First-principles data

Crystal	Symmetry	System	Functional	Remark	Result	lab value
CaZnGe	P4/nmm	-	PBEsol	-	elastic stiffness coefficient c33 97.90 GPa; elastic stiffness coefficient c44 37.92 GPa; Poisson's ratio from the Hill-averaged bulk and shear moduli 0.229; polycrystalline longitudinal sound velocity 4.730 km s⁻¹; transverse elastic wave velocity in the polycrystal 2.804 km s⁻¹; elastic Debye temperature θD 338.1 K	-
Ba2SrInO	P4/mmm, #123	-	PBEsol	-	elastic stiffness coefficient c33 65.07 GPa; elastic stiffness coefficient c44 26.68 GPa; polarization-averaged intraband plasma energy 2.938 eV; Drude plasma frequency for light polarized in the basal plane 2.795 eV; intraband plasma frequency ωp (E ∥ c) 3.205 eV; direction-averaged ρλ 21.47 10⁻¹⁶ Ω m²	-
Zr6CO2	P-31m, #162	-	PBEsol	-	elastic stiffness coefficient c33 286.7 GPa; elastic stiffness coefficient c44 58.35 GPa; Poisson's ratio from the Hill-averaged bulk and shear moduli 0.322; polycrystalline longitudinal sound velocity 6.170 km s⁻¹; transverse elastic wave velocity in the polycrystal 3.163 km s⁻¹; elastic Debye temperature θD 420.4 K	-
YSc2GaN	P4/mmm	-	PBEsol	-	elastic stiffness coefficient c33 244.8 GPa; elastic stiffness coefficient c44 68.72 GPa; polarization-averaged intraband plasma energy 3.085 eV; Drude plasma frequency for light polarized in the basal plane 3.049 eV; intraband plasma frequency ωp (E ∥ c) 3.158 eV; direction-averaged ρλ 20.15 10⁻¹⁶ Ω m²	-
TaNb5Co2	I4/mmm	-	r2SCAN	-	elastic stiffness coefficient c33 285.5 GPa; elastic stiffness coefficient c44 39.34 GPa; Poisson's ratio from the Hill-averaged bulk and shear moduli 0.401; polycrystalline longitudinal sound velocity 5.075 km s⁻¹; transverse elastic wave velocity in the polycrystal 2.065 km s⁻¹; elastic Debye temperature θD 275.9 K	-
Zr2Ni2AlSb	I-42d, #122	-	PBEsol	-	elastic stiffness coefficient c33 252.2 GPa; elastic stiffness coefficient c44 72.73 GPa; highest Γ-point phonon frequency of the simulation cell 325.4 cm-1; Poisson's ratio from the Hill-averaged bulk and shear moduli 0.254; polycrystalline longitudinal sound velocity 5.891 km s⁻¹; transverse elastic wave velocity in the polycrystal 3.381 km s⁻¹	-
TiNbGaC	P-6m2, #187	-	PBEsol	-	elastic stiffness coefficient c33 287.5 GPa; elastic stiffness coefficient c44 131.6 GPa; Poisson's ratio from the Hill-averaged bulk and shear moduli 0.232; polycrystalline longitudinal sound velocity 6.959 km s⁻¹; transverse elastic wave velocity in the polycrystal 4.112 km s⁻¹; elastic Debye temperature θD 567.2 K	-
Y2Ag3	I4/mmm, #139	-	HSE06	-	elastic stiffness coefficient c33 98.40 GPa; elastic stiffness coefficient c44 36.26 GPa; Poisson's ratio from the Hill-averaged bulk and shear moduli 0.323; polycrystalline longitudinal sound velocity 3.852 km s⁻¹; transverse elastic wave velocity in the polycrystal 1.968 km s⁻¹; elastic Debye temperature θD 231.8 K	-
Y3NiAl5	P-62m, #189	-	PBEsol	-	elastic stiffness coefficient c33 140.2 GPa; elastic stiffness coefficient c44 89.60 GPa; Poisson's ratio from the Hill-averaged bulk and shear moduli 0.208; polycrystalline longitudinal sound velocity 6.295 km s⁻¹; transverse elastic wave velocity in the polycrystal 3.823 km s⁻¹; elastic Debye temperature θD 466.5 K	-
ZrNiCuSi2	I-4m2, #119	-	HSE06	-	elastic stiffness coefficient c33 285.2 GPa; elastic stiffness coefficient c44 111.8 GPa; Poisson's ratio from the Hill-averaged bulk and shear moduli 0.264; polycrystalline longitudinal sound velocity 6.772 km s⁻¹; transverse elastic wave velocity in the polycrystal 3.836 km s⁻¹; elastic Debye temperature θD 528.7 K	-
MoPtSe4	P-6m2	-	rVV10	-	elastic stiffness coefficient c33 45.02 GPa; elastic stiffness coefficient c44 9.63 GPa; Poisson's ratio from the Hill-averaged bulk and shear moduli 0.303	-
Sr2CuO2I	R-3m	-	r2SCAN	-	elastic stiffness coefficient c33 86.11 GPa; elastic stiffness coefficient c44 16.82 GPa; Poisson's ratio from the Hill-averaged bulk and shear moduli 0.322; polycrystalline longitudinal sound velocity 4.114 km s⁻¹; transverse elastic wave velocity in the polycrystal 2.110 km s⁻¹; elastic Debye temperature θD 243.7 K	-
NbZrTa2Ge2	I4mm, #107	-	PBEsol	-	elastic stiffness coefficient c33 346.3 GPa; elastic stiffness coefficient c44 59.35 GPa; Poisson's ratio from the Hill-averaged bulk and shear moduli 0.327	-
WPtGe	P4/nmm	-	PBEsol	-	elastic stiffness coefficient c33 208.8 GPa; elastic stiffness coefficient c44 45.74 GPa; polarization-averaged intraband plasma energy 4.464 eV; Drude plasma frequency for light polarized in the basal plane 5.176 eV; direction-averaged ρλ 12.11 10⁻¹⁶ Ω m²; basal-plane ρλ 9.265 10⁻¹⁶ Ω m²	-
SrMgAg5	I-4m2, #119	-	PBEsol	-	elastic stiffness coefficient c33 129.0 GPa; elastic stiffness coefficient c44 21.93 GPa; Poisson's ratio from the Hill-averaged bulk and shear moduli 0.340; polycrystalline longitudinal sound velocity 3.698 km s⁻¹; transverse elastic wave velocity in the polycrystal 1.820 km s⁻¹; elastic Debye temperature θD 224.2 K	-
BaAu2O2	I4_1/amd, #141	-	PBEsol	-	elastic stiffness coefficient c33 172.1 GPa; elastic stiffness coefficient c44 1.69 GPa; Poisson's ratio from the Hill-averaged bulk and shear moduli 0.436	-
BaSr3Sb2O	I4mm, #107	-	PBEsol	-	elastic stiffness coefficient c33 60.21 GPa; elastic stiffness coefficient c44 21.38 GPa; Poisson's ratio from the Hill-averaged bulk and shear moduli 0.236; polycrystalline longitudinal sound velocity 3.852 km s⁻¹; transverse elastic wave velocity in the polycrystal 2.264 km s⁻¹; elastic Debye temperature θD 237.9 K	-
SrNiBr6	R-3m	-	HSE06	doubtful: it relaxed to a cell whose proportions differ from the given one's by over 8%	elastic stiffness coefficient c33 48.52 GPa; elastic stiffness coefficient c44 3.52 GPa; Poisson's ratio from the Hill-averaged bulk and shear moduli 0.276; polycrystalline longitudinal sound velocity 1.573 km s⁻¹; transverse elastic wave velocity in the polycrystal 0.875 km s⁻¹; elastic Debye temperature θD 88.93 K	-
Sc3PdGa3Ge2	P-62m, #189	-	PBEsol	-	elastic stiffness coefficient c33 181.1 GPa; elastic stiffness coefficient c44 76.96 GPa; Poisson's ratio from the Hill-averaged bulk and shear moduli 0.303; polycrystalline longitudinal sound velocity 5.077 km s⁻¹; transverse elastic wave velocity in the polycrystal 2.699 km s⁻¹; elastic Debye temperature θD 348.9 K	-
CsRb2I3	P-3m1, #164	-	PBEsol0	-	elastic stiffness coefficient c33 14.62 GPa; elastic stiffness coefficient c44 8.97 GPa; Poisson's ratio from the Hill-averaged bulk and shear moduli 0.296; polycrystalline longitudinal sound velocity 2.184 km s⁻¹; transverse elastic wave velocity in the polycrystal 1.176 km s⁻¹; elastic Debye temperature θD 105.4 K	-
Rb2CaF4	I4/mmm, #139	-	PBEsol	-	elastic stiffness coefficient c33 73.88 GPa; elastic stiffness coefficient c44 13.73 GPa; Poisson's ratio from the Hill-averaged bulk and shear moduli 0.291; polycrystalline longitudinal sound velocity 4.289 km s⁻¹; transverse elastic wave velocity in the polycrystal 2.329 km s⁻¹; elastic Debye temperature θD 288.1 K	-
ZrTaAlC	P-6m2, #187	-	PBEsol	-	elastic stiffness coefficient c33 275.9 GPa; elastic stiffness coefficient c44 122.0 GPa; Poisson's ratio from the Hill-averaged bulk and shear moduli 0.232; polycrystalline longitudinal sound velocity 6.113 km s⁻¹; transverse elastic wave velocity in the polycrystal 3.610 km s⁻¹; elastic Debye temperature θD 479.0 K	-
CaPdGa2Ge	I4mm	-	PBEsol	-	elastic stiffness coefficient c33 142.3 GPa; elastic stiffness coefficient c44 29.26 GPa; Poisson's ratio from the Hill-averaged bulk and shear moduli 0.333; polycrystalline longitudinal sound velocity 4.349 km s⁻¹; transverse elastic wave velocity in the polycrystal 2.178 km s⁻¹; elastic Debye temperature θD 273.4 K	-
TaW2NbP4	P-6m2	-	PBEsol	-	elastic stiffness coefficient c33 473.7 GPa; elastic stiffness coefficient c44 208.4 GPa; Poisson's ratio from the Hill-averaged bulk and shear moduli 0.245; polycrystalline longitudinal sound velocity 6.269 km s⁻¹; transverse elastic wave velocity in the polycrystal 3.642 km s⁻¹; elastic Debye temperature θD 489.7 K	-
MoCuAl4	R-3m, #166	-	PBEsol	-	elastic stiffness coefficient c33 173.3 GPa; elastic stiffness coefficient c44 80.53 GPa; polarization-averaged intraband plasma energy 3.934 eV; Drude plasma frequency for light polarized in the basal plane 3.909 eV; intraband plasma frequency ωp (E ∥ c) 3.984 eV; direction-averaged ρλ 15.38 10⁻¹⁶ Ω m²	-
beta-SrCN2	R-3m	-	PBEsol	-	elastic stiffness coefficient c33 147.7 GPa; elastic stiffness coefficient c44 5.76 GPa; Poisson's ratio from the Hill-averaged bulk and shear moduli 0.389	-
MgCd2S3	I-4m2, #119	-	r2SCAN	-	elastic stiffness coefficient c33 72.37 GPa; elastic stiffness coefficient c44 27.56 GPa; Poisson's ratio from the Hill-averaged bulk and shear moduli 0.363; polycrystalline longitudinal sound velocity 4.671 km s⁻¹; transverse elastic wave velocity in the polycrystal 2.165 km s⁻¹; elastic Debye temperature θD 250.1 K	-
Sr2AuP	R3m, #160	-	PBEsol	-	elastic stiffness coefficient c33 52.44 GPa; elastic stiffness coefficient c44 17.81 GPa; Poisson's ratio from the Hill-averaged bulk and shear moduli 0.291; polycrystalline longitudinal sound velocity 3.212 km s⁻¹; transverse elastic wave velocity in the polycrystal 1.744 km s⁻¹; elastic Debye temperature θD 185.5 K	-
α-rhombohedral boron	-	at a pressure of 10 GPa	r2SCAN	-	elastic stiffness coefficient c33 691.2 GPa; elastic stiffness coefficient c44 229.5 GPa; Poisson's ratio from the Hill-averaged bulk and shear moduli 0.152; polycrystalline longitudinal sound velocity 14.67 km s⁻¹; transverse elastic wave velocity in the polycrystal 9.397 km s⁻¹; elastic Debye temperature θD 1612 K	B (phase not stated) at ambient pressure: Poisson's ratio = 0.089, longitudinal speed of sound = 13.9 km/s, transverse speed of sound = 9 km/s, Debye temperature = 1250 K
ZnIr2Sn2	P-3m1	-	PBEsol	-	elastic stiffness coefficient c33 266.9 GPa; elastic stiffness coefficient c44 65.16 GPa; Poisson's ratio from the Hill-averaged bulk and shear moduli 0.343; polycrystalline longitudinal sound velocity 4.277 km s⁻¹; transverse elastic wave velocity in the polycrystal 2.092 km s⁻¹; elastic Debye temperature θD 267.4 K	-
Ba2SeH2	I4/mmm, #139	-	HISS	-	elastic stiffness coefficient c33 65.82 GPa; elastic stiffness coefficient c44 13.97 GPa; Poisson's ratio from the Hill-averaged bulk and shear moduli 0.285; polycrystalline longitudinal sound velocity 3.579 km s⁻¹; transverse elastic wave velocity in the polycrystal 1.962 km s⁻¹; elastic Debye temperature θD 225.6 K	-
WRh6Sn	P4/mmm, #123	-	PBEsol	-	elastic stiffness coefficient c33 389.6 GPa; elastic stiffness coefficient c44 151.6 GPa; Poisson's ratio from the Hill-averaged bulk and shear moduli 0.275; polycrystalline longitudinal sound velocity 5.825 km s⁻¹; transverse elastic wave velocity in the polycrystal 3.244 km s⁻¹; elastic Debye temperature θD 442.2 K	-